First-principles data

## In4GaPAs4 (space group R3m), -2.4% uniaxial strain along [0001]
PBEsol results
cell length a: 4.243 Å
unit-cell parameter c: 50.46 Å
density ρ: 5.444 g cm⁻³
average distance from each atom to its closest neighbor: 2.539 Å
minimum first-shell distance around P: 2.341 Å
first-shell P bond distance (max.): 2.565 Å